Calculated properties

formula  case  method  remark  surface energy [J/m²]
ferroselite (FeSe2)  (010) facet, 5.8 Å thick film  PBE  doubtful  0.9
antifluorite Li2Se(110) surface  17.0 Å thick film  PBE  -  0.4